We ran DFT (PBEsol) on Ca2Sn4BiSb3 (Pm) (at 2 GPa) and found that its volume is 26.2 Å³ per atom.
We ran DFT (PBEsol) on tetragonal Ni3Au4 (I4/mmm) (remark: doubtful) and found that its unit-cell parameter c is 24.46 Å and its maximum distance from Au to its first-shell neighbors is 2.962 Å.
When trigonal Cu2FeAlO4 (P-3m1) is calculated with PBEsol+DMFT, the calculated bandgap energy is 2.35 eV.
When monoclinic Mg2PbSnTe4 (P2/m) is calculated with DFT (PBEsol), the calculated bandgap energy is 0.00 eV.
When orthorhombic NiSi (Pmmn) is calculated with DFT (PBEsol), the D(E) averaged from about 0.4 eV below to about 0.4 eV above E_F is 0.281 states/eV per atom.
When monoclinic Cu2ZnSiSSe3 (Cm) is calculated with r2SCAN meta-GGA, the calculated minimum direct energy gap is 1.019 eV.
When AuPd4NiSn2 (Amm2) is calculated with SevenNet-0 (machine-learned potential), the K_0 is 140 GPa.
When rhombohedral LiCr2IO6 (R3) is calculated with DFT (PBEsol), the highest spin moment of any atom is 2.603 μB.
We ran r²SCAN+rVV10 on trigonal CdSb4Te7 (P-3m1) (lattice fixed to that of MgSb4Te7) and found that its average nearest-neighbor distance is 3.014 Å and its Cd-site bond length averaged over the 6 nearest neighbours is 3.008 Å.
When NbCo4Mo (C2/m) is calculated with r2SCAN meta-GGA, the calculated density is 9.215 g/cm³, the average nearest-neighbor distance is 2.542 Å, the a-axis length is 8.319 Å, the cell length b is 3.693 Å, the unit-cell parameter c is 5.243 Å and the lattice angle β of the conventional cell is 108.2 °.
We ran r2SCAN meta-GGA on tetragonal ScPb2TaO6 (P4/mbm) and found that its hole effective mass (harmonic mean over directions) is 0.729 m_e and its energy relative to the ordered I4/m structure is 17.54 meV atom⁻¹.
We ran r2SCAN meta-GGA on M'-LuTaO4 (+0.75% isotropic strain within the (010) plane) and found that its calculated bandgap energy is 4.53 eV.
When LuSeH (P-6m2) is calculated with r2SCAN meta-GGA, the median photon energy of the optical transitions is 5.682 eV.
When orthorhombic Na2HgSnS2Te2 (Fmm2) (+1.5% uniaxial strain parallel to [001]) is calculated with DFT (PBEsol), the D(E) averaged from about 0.2 eV below to about 0.2 eV above E_F is 0.098 states/eV per atom, the elastic strain energy is 0.482 meV atom⁻¹ and the applied uniaxial stress (σ > 0 for tension) is 0.355 GPa.
We ran r²SCAN+D3(BJ) on orthorhombic SiCl2F3I (Cmce) (at 0.5 GPa) and found that its a-axis length is 6.386 Å, its cell length b is 8.234 Å, its unit-cell parameter c is 23.07 Å, its calculated density is 3.098 g/cm³, its average nearest-neighbor distance is 1.958 Å and its shortest bond length from Cl to its first coordination sphere is 2.489 Å.
We ran DFT (PBEsol) on TaPd (Pm-3m) and found that its D(E) averaged from about 0.2 eV below to about 0.2 eV above E_F is 1.258 states/eV per atom, its average Fermi velocity is 4.052 10⁵ m/s and its E − E(P4/nmm) is 352.4 meV atom⁻¹.